compound & space group & case & theory & longitudinal modulus M passed to AMSET [GPa] \\
\hline
Pb2Ti4O9F2 & C2/m, #12 & - & strained cells' stresses (r²SCAN+U) & 211 \\
MgSb2O4 & P42/mbc, #135 & - & strained cells' stresses (r²SCAN) & 90 \\
KAuSe2 & P4/mbm, #127 & - & strained cells' stresses (r²SCAN+rVV10) & 47 \\
Ca2BiO2(AsO4) & Cmc21, #36 & - & strained cells' stresses (r²SCAN) & 114 \\
calcite-type gallium orthoborate & - & - & strained cells' stresses (r²SCAN) & 371 \\
Lu2WO6 & P2/c, #13 & - & strained cells' stresses (r²SCAN) & 294 \\
Al2TeSe4 & I4/m & - & strained cells' stresses (r²SCAN+rVV10) & 60 \\
AgMg2GaS4 & I-42m, #121 & - & strained cells' stresses (r²SCAN) & 91 \\
Ge2TeS2 & Cc, #9 & - & strained cells' stresses (r²SCAN+rVV10) & 14 \\
Cu2ZnSiSe2S2 & Pc, #7 & temperature: 600, bands: hse06, carriers: holes, doping: 19 & strained cells' stresses (r²SCAN) & 123 \\
Cd2Zn2TeS3 & C2, #5 & - & strained cells' stresses (r²SCAN+rVV10) & 94 \\
Cd4BeIn2Te8 & I-4m2, #119 & temperature: 300, bands: hse06, carriers: electrons, doping: 19 & strained cells' stresses (r²SCAN+rVV10) & 59 \\